First-principles data

compound; case; functional; remark; result
atomic H adsorbed on Ru(0001) precovered with 1.9 dmbd per nm²; 1.59 nm² cell, dmbd: 2,3-dimethylbutadiene; rev-vdW-DF2; -; "total net Bader charge summed over the adsorbate atoms -0.28 e; work function change upon adsorption, ΔΦ 0.07 eV; maximum harmonic vibrational wavenumber of the adsorbate 1097 1/cm"
MoCl₅ on a clean silicon (100) surface, p(2×2) reconstruction with asymmetric (buckled) dimers; non-dissociative adsorption, θ = 0.85 nm⁻²; r2SCAN+rVV10; at best metastable, as a reacted form is lower in r2SCAN+rVV10; "q_ads (Bader, net) -1.64 e; ΔE_vac on adsorption 0.13 eV; magnitude of the net Hirshfeld spin moment on the adsorbate 2.87 Bohr magnetons"
SiBrCl adspecies on the Si termination of tetragonal MoSi₂(112); -; rev-vdW-DF2; -; "total net Bader charge summed over the adsorbate atoms -0.13 e; adsorbate-induced work function change, one adsorbate per 1.24 nm² 0.34 eV; maximum harmonic vibrational wavenumber of the adsorbate 491 1/cm"
CHNH adsorbed on the Si-terminated Mo₃Si(110) surface; -; rev-vdW-DF2; -; "total net Bader charge summed over the adsorbate atoms -1.39 e; adsorbate-induced work function change, one adsorbate per 1.35 nm² -0.36 eV; maximum harmonic vibrational wavenumber of the adsorbate 3341 1/cm"
SiBr on Si/Mo(110) at an Si precoverage of 14.3 atoms/nm²; surface cell area 1.12 nm²; rev-vdW-DF2; -; "total net Bader charge summed over the adsorbate atoms 0.03 e; work function change upon adsorption, ΔΦ -0.05 eV; maximum harmonic vibrational wavenumber of the adsorbate 466 1/cm"
Pt(MeCp)Me3 adsorbed on bare CoSi2(111), ending in a Si-Co-Si trilayer; non-dissociative adsorption, θ = 0.91 nm⁻²; r2SCAN+rVV10; -; "q_ads (Bader, net) 0.10 e; adsorption-induced work function change -1.44 eV"
BN(CH3)2 adsorbed on W(110); -; rev-vdW-DF2; -; "total net Bader charge summed over the adsorbate atoms -0.58 e; adsorbate-induced work function change, one adsorbate per 1.14 nm² -0.69 eV; maximum harmonic vibrational wavenumber of the adsorbate 2999 1/cm"
HF adsorbed on AlN(0001), with OH on three in four of the top Al atoms and H2O on the rest; coverage 1.00 per nm², intact; r2SCAN+rVV10; "the slab has an unscreened polarization field; the surface is metastable, as it has a lower form; at best metastable, as a reacted form is lower in r2SCAN+rVV10"; "q_ads (Bader, net) -0.08 e; ΔE_vac on adsorption 0.36 eV"
H₂S adsorbate on a bare m-HfO₂(001) slab; non-dissociative adsorption, θ = 0.95 nm⁻²; r2SCAN+rVV10; "the surface is metastable, as it has a lower form; at best metastable, as a reacted form is lower in r2SCAN+rVV10"; "q_ads (Bader, net) 0.05 e; ΔE_vac on adsorption -0.33 eV"
adsorbed CNH on Cu(111); -; rev-vdW-DF2; -; "total net Bader charge summed over the adsorbate atoms -0.28 e; adsorbate-induced work function change, one adsorbate per 0.9 nm² -0.55 eV; maximum harmonic vibrational wavenumber of the adsorbate 3477 1/cm"
Si(CH₃)₂(OC(CF₃)(CHC(CF₃)(O)))/Ir(111); -; rev-vdW-DF2; -; "total net Bader charge summed over the adsorbate atoms -0.16 e; adsorbate-induced work function change, one adsorbate per 1.61 nm² -0.05 eV; maximum harmonic vibrational wavenumber of the adsorbate 3018 1/cm"
dicobalt hexacarbonyl tert-butylacetylene adsorbed on bare bixbyite Y2O3(111); coverage 0.52 per nm², intact; r2SCAN+rVV10; -; "q_ads (Bader, net) -0.40 e; ΔE_vac on adsorption 0.31 eV"
atomic H coadsorbed with 3.0 preadsorbed PF₃ per nm² on Rh(111); surface cell area 1.01 nm²; rev-vdW-DF2; -; "total net Bader charge summed over the adsorbate atoms -0.16 e; work function change upon adsorption, ΔΦ 0.00 eV; maximum harmonic vibrational wavenumber of the adsorbate 1098 1/cm"
SiHMe3 adsorbed on α-cristobalite SiO2(101) with 4.9 Si-CH3 per nm²; coverage 0.61 per nm², intact; r2SCAN+rVV10; -; "q_ads (Bader, net) 0.01 e; ΔE_vac on adsorption -0.06 eV"
SiHCH₂CHCH₂ adsorbate on IrSi(011) with Si termination, indexed with axes b < a < c; -; rev-vdW-DF2; -; "total net Bader charge summed over the adsorbate atoms 0.09 e; adsorbate-induced work function change, one adsorbate per 1.57 nm² -0.33 eV; maximum harmonic vibrational wavenumber of the adsorbate 3007 1/cm"
MoOCl4 adsorbed on bare cubic TaN(100), distorted; coverage 0.65 per nm², intact; r2SCAN+rVV10; "partly dissociated, with a bond stretched by over 18%; the thin slab distorts; the surface is metastable, as it has a lower form; at best metastable, as a reacted form is lower in r2SCAN+rVV10"; "q_ads (Bader, net) -1.95 e; adsorption-induced work function change 1.65 eV"